r2SCAN+rVV10 run on Ag2ZnIn (Fm-3m) finished: volume = 17.4 Å³ per atom